- K2AgFeCl6 (P21/c): r2SCAN+U+rVV10 electron effective mass 3.30 m_0
- orthorhombic Sr2Pt2Zn (#71): r2SCAN meta-GGA elastic modulus c11 126 GPa, elastic modulus c12 64.0 GPa, elastic modulus c13 44.7 GPa, elastic modulus c22 132 GPa, elastic modulus c23 40.1 GPa, elastic modulus c33 105 GPa
- orthorhombic HfWCr (#74): r2SCAN meta-GGA bulk modulus B 172 GPa
- tetragonal CaLa3Zn4 (#123): r2SCAN meta-GGA plasma frequency 3.38 eV, Fermi velocity v_F (rms) 4.11 ×10⁵ m/s, ρ_0 × λ 19.6 ×10⁻¹⁶ Ω m², lowest Drude plasma frequency 3.24 eV, maximum Drude plasma frequency 3.45 eV, resistivity × MFP along the best axis 19.3 ×10⁻¹⁶ Ω m²
- monoclinic WSe2 (#12): r2SCAN+rVV10 average QTAIM atomic volume of W 13.8 Å^3, average QTAIM atomic volume of Se 25.3 Å^3
- monoclinic Y6Te5S (#12): HSE06 hybrid DFT computed electronic band gap 0.00 eV
- orthorhombic Li3P7 (#19): r2SCAN meta-GGA P–P nearest-neighbor distance 2.14 Å, Li–P nearest-neighbor distance 2.51 Å
- tetragonal V2CrRu (#123): r2SCAN meta-GGA volume 12.9 Å³/atom